Simulation summary

Formula & Case & Method & Remark & Result \\
\hline
interstitial O in amorphous InGaZnO4 (cooled at 3 K/ps) & at a site where it rests at charge 0 as a peroxide ion, with O bonded to Ga at 1.98 Å, In at 2.39 Å, In at 2.48 Å, and O bonded to Zn at 2.09 Å, Zn at 2.12 Å, Ga at 2.13 Å, Fermi level at the conduction band minimum, against ½O2 & hybrid DFT (HSE06) & a learned potential made the glass; not checked against measurements, and a related check on crystals missed; one site in one model; includes a lasting rearrangement of the glass & charged-state formation energy (q = -2) -0.63 eV \\
hydrogen interstitial in a-In2O3 & mean over 3 sites with 1 In around the site, Fermi level at the conduction band minimum, against ½H2 & hybrid DFT (HSE06) & a learned potential made the glass; not checked against measurements & formation energy E_form at net charge -1, using only hydride-type structures at net charge -1 1.46 eV \\
CCHNCC adsorbed on Ni(111) & - & RPBE//rev-vdW-DF2 & the same calculation in rev-vdW-DF2 missed its lab check & formation energy (gas-phase references: CH4, NH3, H2) 7.91 eV \\
Rh(C2H4)2Cp adsorbed on Al/Rh-terminated RhAl(110) & - & rev-vdW-DF2 & this method missed its lab check & formation energy (against Rh(C2H4)2Cp(g)) -0.78 eV; formation energy referenced to solid Rh and gas-phase CH4 and H2 9.62 eV \\
Cu(111) with adsorbed Si(CH3)(CHCH2) & - & rev-vdW-DF2 & this method missed its lab check & formation energy (gas-phase references: CH4, SiH4, H2) 2.20 eV \\
Ru(0001) with adsorbed CH2CHO & - & optB88-vdW//rev-vdW-DF2 & the same calculation in rev-vdW-DF2 missed its lab check & formation energy (gas-phase references: CH4, H2O, H2) 1.47 eV \\
AlCpI adsorbed on Al-terminated γ-TiAl(110) & - & RPBE//rev-vdW-DF2 & the same calculation in rev-vdW-DF2 missed its lab check & formation energy referenced to solid Al and gas-phase CH4, HI and H2 4.76 eV \\
interstitial N2 in an amorphous In–Ga–Zn oxide with atomic ratio In:Ga:Zn = 1:3:2 & at a site beside a void where it rests at charge 0 as an N2 molecule, with N bonded to Zn at 2.29 Å, and N bonded to no metal, Fermi level at the conduction band minimum, against N2 gas & HISS & a learned potential made the glass; not checked against measurements; without dispersion; one site in one model & charged-state formation energy (q = 0) 1.83 eV \\